| compound | system | method | remark | quadrupolar coupling C_Q(²H) [MHz] | electric field gradient asymmetry parameter |
|---|---|---|---|---|---|
| a-Ga-Zn-O (cation ratio Ga:Zn = 2:1) | H atom (neighbours Ga at 1.61 Å (which has 4 O), Zn at 1.87 Å (4 O); nearest O at 2.43 and 2.46 Å) at an O vacancy with one H 2.5 Å away (charge -1; as H on metal; the missing O was bonded to 2 Ga and 2 Zn; the metals nearest to the vacant site are Zn at 1.6 Å, Ga at 2.1 Å, Ga at 2.2 Å, Zn at 2.4 Å and Ga at 3.6 Å) | LAK on r2SCAN geometries | such values missed their lab check, which had only other elements; a learned potential made the glass; metals trap two of the electrons | 0.081 | 0.23 |
| a-In-Ga-O (cation ratio In:Ga = 1:2) | H atom (neighbours Ga at 1.70 Å (which has 3 O), Ga at 1.79 Å (4 O); nearest O at 2.54 and 2.61 Å) at an O vacancy holding one H (charge +1; as H on metal; the missing O was bonded to 1 In and 3 Ga; nearest metals Ga at 1.9 Å, Ga at 1.9 Å, Ga at 2.4 Å, In at 2.7 Å and Ga at 3.2 Å) | HSE06 on r2SCAN geometries | such values missed their lab check, which had only other elements; a learned potential made the glass | 0.065 | 0.30 |
| amorphous In-Ga-Zn oxide (In:Ga:Zn = 3:2:1) | H atom (neighbours In at 1.75 Å (which has 4 O); nearest O at 2.40 and 2.60 Å) at interstitial H (charge -1; as H on metal; nearest metals In at 1.8 Å, Ga at 2.5 Å, Zn at 2.7 Å, In at 3.0 Å and Ga at 3.1 Å) | LAK on r2SCAN geometries | such values missed their lab check, which had only other elements; a learned potential made the glass; usually not the lowest form at this charge | 0.056 | 0.12 |
| a-InGaZnO (In:Ga:Zn = 1:4:1) | H atom (neighbours In at 1.78 Å (which has 5 O); nearest O at 2.53 and 2.65 Å) at an O vacancy holding two H (charge 0; as two H on metals; the missing O was bonded to 1 In, 1 Ga and 1 Zn; nearest metals Zn at 2.1 Å, Ga at 2.2 Å, In at 2.6 Å, Ga at 2.8 Å and Zn at 3.1 Å) | LAK on r2SCAN geometries | such values missed their lab check, which had only other elements; a learned potential made the glass | 0.051 | 0.14 |